We ran harmonic transition-state theory on optB88-vdW//rev-vdW-DF2 on the reaction CHCHCCHCH* → CHCHCCH* + CH* on Mo(110) (remark: the same calculation in rev-vdW-DF2 missed its lab check on barriers) and found that its log10 k_fwd (s⁻¹) at 200 °C is 6.6, its log10 k_fwd (s⁻¹) at 300 °C is 7.7, its log10 k_fwd (s⁻¹) at 400 °C is 8.6 and its log10 of the reverse reaction rate per site in s⁻¹ at unit coverages and 300 °C is 1.2.